DFT results

crystal & symmetry & case & theory & electronic DOS in a window of about ±0.2 eV centered on the Fermi energy [states/eV per atom] \\
\hline
TaSiAs(100) slab & P4/nmm & t$_{film}$ = 3.5 Å & GGA-PBE & 0.530 \\